compound; symmetry; system; functional; remark; me* [m_e]; expt.
monoclinic ordered Sn0.2Ge0.1Si0.7; Cm; (010) plane strained biaxially by -2%; DFT-PBEsol; doubtful: the gap is so narrow that the bands may be inverted; 0.29; -
tetragonal CdHgSnTe4; I-4; -; DFT-PBE; -; 0.05; -
Li2MnV3O8; R3m; -1.5% uniaxial strain along [0001]; revTPSS; -; 1.79; -
rock salt RbF; Fm-3m; (110) biaxial strain, ε∥ = -3%, ε⊥ = 0; GLLB-SC; -; 0.52; -
rhombohedral YAl3O6; R3; in the unit cell of InAl3O6; DFT-r2SCAN; -; 0.50; -
cubic TlF; F-43m; -; DFT-PBEsol; -; 0.52; -
Sn3Ge3P8; R3; -; DFT-r2SCAN; doubtful: the gap is so narrow that the bands may be inverted; 0.29; -
orthorhombic Pb2ZrSnO6; Amm2; (100) plane strained biaxially by -1%; DFT (LDA); -; 0.45; -
orthorhombic YScInN3; Imm2; -; DFT-r2SCAN; -; 0.42; -
orthorhombic AsGa2N3; Imm2; -; rVV10; doubtful: the gap is so narrow that the bands may be inverted; 0.50; -
SiO2; Ima2; -; WC; -; 0.61; SiO2 (amorphous): electron mass = 0.5 m_e (film, tunnelling effective mass, thermally grown thin oxide, Fowler-Nordheim tunnelling)
orthorhombic perovskite MgGeO3; -; -; PBE+D3; -; 0.35; -
rhombohedral TiSi4C5; R3m; (0001) plane strained biaxially by -1%; DFT-PBE; -; 0.99; -
monoclinic HfGe2TiO8; C2/m; (010) plane strained biaxially by +1%; DFT-r2SCAN; -; 0.54; -
orthorhombic SbTaN2O; Fmmm; -; SCAN; -; 0.20; -
monoclinic CdMg5Te6; C2; uniaxially strained by +2% along [010]; DFT-r2SCAN; -; 0.35; -
Rb3As5O9; P31m; -; DFT-r2SCAN; -; 0.63; -
YScGaN3; P3m1; -; DFT-PBEsol; -; 0.35; -
tetragonal KLaZr2O6; I-42m; (100) plane strained biaxially by +3%; DFT-PBEsol; doubtful; 1.46; -
orthorhombic NaLiB2F8; Amm2; (010) plane strained biaxially by +0.5%; DFT-PBEsol; -; 0.67; -
Mg3SSe2; Imm2; -; GLLB-SC; -; 0.26; -
tetragonal Li2HfWO6; P4/m; -; WC; doubtful; 0.66; -
trigonal MoSeS; P-3m1; (0001) biaxial strain, ε∥ = +1.6%, ε⊥ = 0; r²SCAN+D3(BJ); -; 0.56; -
monoclinic GaNbO4; P2/m; -; DFT-PBEsol; -; 0.54; -
tetragonal MgCr2O4; I41/amd; -; DFT (LDA); -; 0.86; -
monoclinic CaCH2S3Cl; C2/m; -; BLYP; -; 0.70; -
cubic ordered AlAs0.25P0.75; P-43m; -; DFT-PBEsol; -; 0.29; -
orthorhombic CsAlSeTe; Fmmm; -; optB88-vdW; -; 0.42; -
monoclinic Sc3YIn2N6; C2/m; -; DFT (LDA); -; 0.29; -
monoclinic InGaAl2S6; Cm; -; DFT-r2SCAN; -; 0.58; -
trigonal K3NaSe2O8; -; uniaxially strained by +3% along [1-100]; DFT (LDA); -; 0.53; -
tetragonal TlAlF4; I4/mcm; (110) plane strained biaxially by +0.75%; DFT-PBE; -; 0.54; -